Simulation summary

r2SCAN meta-GGA predicts that Ti2RhPd (P4/mmm) has an ε2^inter(0.5 eV) of 48, an ε2^inter(0.75 eV) of 34, an ε2^inter(1 eV) of 44, an ε2^inter(1.25 eV) of 34, an ε2^inter(1.5 eV) of 25 and an ε2^inter(2 eV) of 17.